Simulation summary

LAK with a full core hole on r2SCAN geometries gives the O atom (of those within 4 Å) whose 1s level changes most at an O vacancy (charge 0) in amorphous InGaZnO4 with a low mass density of 5.24 g cm⁻³ (remark: such values missed their lab check; a learned potential made the glass; some sites aren't minima in HSE06; some sites include a lasting rearrangement of the glass) an onset of the O K-edge absorption (where the cross-section reaches 0.25 Mb, with 1 eV broadening, calibrated to ZnO's measured peak, mean over the 5 sites where it's bonded to 1 In and 2 Ga) of 531.85 eV, an onset of the O K-edge absorption (where the cross-section reaches 0.25 Mb, with 1 eV broadening, calibrated to ZnO's measured peak, mean over the 8 sites where it's bonded to 1 In, 1 Ga and 1 Zn) of 531.40 eV, a centroid of the O K-edge absorption (over 528 to 548 eV, with 1 eV broadening, calibrated to ZnO's measured peak, mean over 33 sites) of 538.50 eV, a centroid of the O K-edge absorption (over 528 to 548 eV, with 1 eV broadening, calibrated to ZnO's measured peak, lowest of 33 sites) of 538.03 eV, a centroid of the O K-edge absorption (over 528 to 548 eV, with 1 eV broadening, calibrated to ZnO's measured peak, highest of 33 sites) of 538.87 eV and a scatter (1σ) of the centroid of the O K-edge absorption (over 33 sites) of 0.24 eV.